Simulation summary

1. Bi2SeTe2 in R3m, isolated sheet, 3 layers: HSE06@PBE (remark: doubtful) electron affinity 5.26 eV